formula; space group; functional; volume [Å³ per atom]
Ba4Au3Ge; Pmm2; r2SCAN; 33.7